DFT results

1. ThS [Fm-3m], (110) surface, 8.0 Å film: SevenNet-0 (machine-learned potential) surface energy per unit area 0.8 J/m2
2. Al4Zr2C5 [R-3m], neutral C vacancy (next to 3 Al and 3 Zr), 33-atom cell: BLYP N(E) within ~0.4 eV of E_F 0.154 states/eV per atom
3. RbNaBeF4 [P63]: GGA-PBEsol unit-cell edge length a 5.406 Å, c 9.029 Å, calculated density 2.812 g/cm3, mean nearest-neighbour distance 1.833 Å, average distance from Rb to its 9 nearest neighbors 2.978 Å
4. sodium tantalate (NaTaO₃) [R3c], (112̄0)-oriented surface, 5.5 Å thick layer: PBE0@PBE computed bandgap 6.4 eV; vs observed: bulk NaTaO3 (perovskite, Pnma): band gap = 4.0 eV (approximate)
5. InGa₂AlAs₄ [R3m], point defect Hg(Ga) (site 1 of 4), 1-in-12 replacement: r²SCAN (remark: doubtful) computed largest E_g near the Fermi energy 0.315 eV
6. In₃GaSbP₃ [R3m]: PBEsol+D3(BJ)-ATM G_VRH 30.83 GPa, Young's modulus (Voigt–Reuss–Hill average) 80.16 GPa, highest phonon frequency at q = 0 for the cell used in the calculation 319.6 cm-1, mixing energy relative to In₄SbP₃ and Ga₄SbP₃ in the P4̄3m structure 12.46 meV per atom, Poisson's ratio (Voigt–Reuss–Hill average) 0.300, theoretical Vickers hardness (H_v, empirical model) 4.655 GPa
7. cubic indium phosphide [F4̄3m], (110)-oriented surface, 6.3 Å thick layer: PET-OMat-S (machine-learned potential) surface energy per unit area 0.6 J/m2; vs observed: surface energy = 0.86 J/m² (single crystal, (110) face, indentation bend fracture)
8. Pt3Se2Te4 [Cm], neutral Pt vacancy (next to 1 Se and 5 Te), 27-atom cell: r²SCAN (remark: doubtful: the average over energy may be far from the value at the Fermi level itself, and can even change the other way) N(E) within ~0.4 eV of E_F 0.272 states/eV per atom